Simulation summary

* breakdown of CHCHCHC already adsorbed on ruthenium (0001) into CHCHC* and CH*: rev-vdW-DF2 C–C separation in the transition state of the bond undergoing scission 1.91 Å, ν_imag of the transition state (magnitude, slab frozen) 450 cm^-1, net Bader charge of the adsorbate at the transition state -1.02 e, ZPE correction to the forward barrier -0.05 eV